Simulation summary

| Compound | System | Method | Shortest adsorbate–surface O–Pt distance [Å] | Maximum change in C–O bond length upon adsorption [Å] | Maximum change in O–H bond length upon adsorption [Å] |
|---|---|---|---|---|---|
| isopropanol adsorbed on clean Pt(111) | molecularly adsorbed at 0.94 per nm² | r²SCAN+rVV10 | 2.26 | 0.034 | 0.010 |